Computed values

Task: estimate the EAM (force field) result for Co2Ag3Cu3 (Amm2).
Answer: wavenumber of the lowest-lying optical phonon at the Brillouin zone centre (negative if imaginary) 75.40 cm⁻¹

Q: What does MACE-MPA-0 (machine-learned potential) give for LaNi4Ge (Cmmm, orthorhombic) (remark: without LO-TO splitting)?
A: The highest-frequency Γ mode without LO–TO splitting is 270 cm⁻¹.